DFT results

## dissociation of surface-bound cyclo[CH(SiH3)CHCHCHCH] into cyclo[CH(SiH2)CHCHCHCH]* and H* on CoSi2(111) terminated by Si
rev-vdW-DF2 results
remark: this method missed its lab check; DFT didn't follow the whole path
forward barrier Ea,fwd, referenced to the adsorbed reactant: 0.73 eV
TS energy vs. gas-phase reactant: -0.06 eV

## surface reaction N(CH3)2(a) → CH3NCH2(a) + H(a) on the Si termination of HfSi(210) (unit cell axes b < c < a)
r²SCAN+rVV10//rev-vdW-DF2 results
remark: the same calculation in rev-vdW-DF2 missed its lab check
forward barrier Ea,fwd, referenced to the adsorbed reactant: 0.95 eV

## SiF* → F* + Si* on Ir(111)
RPBE//rev-vdW-DF2 results
forward barrier Ea,fwd, referenced to the adsorbed reactant: 2.19 eV

## splitting of surface-bound BN into adsorbed boron and nitrogen atoms on Si-terminated NbSi2(10-12)
rev-vdW-DF2 results
remark: this method missed its lab check; the surface itself rearranges
forward barrier Ea,fwd, referenced to the adsorbed reactant: 0.94 eV

## SiHCl* → SiCl* + H* on C49 TiSi2(021) (Si-terminated, a < c < b setting)
optB88-vdW//rev-vdW-DF2 results
remark: the same calculation in rev-vdW-DF2 missed its lab check
forward barrier Ea,fwd, referenced to the adsorbed reactant: 0.36 eV

## CH2NCH* dissociation to CH2N* + CH* on TaSi2(10-12)-Si
optB88-vdW//rev-vdW-DF2 results
remark: the same calculation in rev-vdW-DF2 missed its lab check; the surface itself rearranges; the barrier may be far too high, as the path may not begin at the reactant's lowest pose
forward barrier Ea,fwd, referenced to the adsorbed reactant: 1.01 eV

## the reaction CH3CH* → CH2CH* + H* on Si-terminated PtSi(011) (axes b < a < c)
rev-vdW-DF2 results
remark: this method missed its lab check
forward barrier Ea,fwd, referenced to the adsorbed reactant: 0.41 eV

## the reaction HCl* → Cl* + H* on Si-terminated tetragonal MoSi2(112) precovered with 14.5 O per nm², 1.24 nm² cell
r²SCAN+rVV10//rev-vdW-DF2 results
remark: the same calculation in rev-vdW-DF2 missed its lab check on clean surfaces' barriers; the surface itself rearranges; the layer has a lower arrangement that the search missed; the layer rearranges into a higher form than its reference, and a lower one may exist; may include a further rebuilding of the surface
forward barrier Ea,fwd, referenced to the adsorbed reactant: 0.71 eV

## the reaction SiOC(CH3)(CHC(CH3)(O))* → acac* + Si* on Ru(10-15), acac: acetylacetonate
r²SCAN+rVV10//rev-vdW-DF2 results
remark: the same calculation in rev-vdW-DF2 missed its lab check
forward barrier Ea,fwd, referenced to the adsorbed reactant: 0.66 eV

## the reaction Co(CH3NC(CH3)NCH2)* → Co* + CH3NC(CH3)NCH2* on Al/Co-terminated CoAl(110)
rev-vdW-DF2 results
remark: this method missed its lab check; the program warned about an electronic state
forward barrier Ea,fwd, referenced to the adsorbed reactant: 0.72 eV

## dissociation of adsorbed CH3C(O)CC(CH3)O into adsorbed CH3CCC(CH3)O and O on Mo(110)
rev-vdW-DF2 results
remark: this method missed its lab check
forward barrier Ea,fwd, referenced to the adsorbed reactant: 0.30 eV

## the reaction CH3Cl* → CH3* + Cl* on N-terminated ε-TaN(10-11)
RPBE//rev-vdW-DF2 results
forward barrier Ea,fwd, referenced to the adsorbed reactant: 0.19 eV
TS energy vs. gas-phase reactant: -0.28 eV

## BCl* → B* + Cl* on Cu(111)
rev-vdW-DF2 results
remark: this method missed its lab check
forward barrier Ea,fwd, referenced to the adsorbed reactant: 1.59 eV

## surface reaction CH3CH(O)CH2NC* → CH2CH(O)CH2NC* + H* on the Ni-terminated δ-Ni2Si(100) surface (axes b < a < c)
optB88-vdW//rev-vdW-DF2 results
remark: the same calculation in rev-vdW-DF2 missed its lab check
forward barrier Ea,fwd, referenced to the adsorbed reactant: 1.03 eV

## dissociation of adsorbed CCCCC into adsorbed CCC and C2 on the Si-terminated (112) surface of tetragonal WSi2
RPBE//rev-vdW-DF2 results
remark: the surface itself rearranges
forward barrier Ea,fwd, referenced to the adsorbed reactant: 1.89 eV

## elementary step 1,3-cyclohexadiene* → cyclo[CCHCH2CH2CHCH]* + H* over Co(0001), chd: 1,3-cyclohexadiene
optB88-vdW//rev-vdW-DF2 results
remark: the same calculation in rev-vdW-DF2 missed its lab check
forward barrier Ea,fwd, referenced to the adsorbed reactant: 0.69 eV
TS energy vs. gas-phase reactant: -0.92 eV